LDA gives VAu₃Te₄ in No. 215 (remark: without LO-TO splitting) a top zone-centre optical mode of 241 cm-1.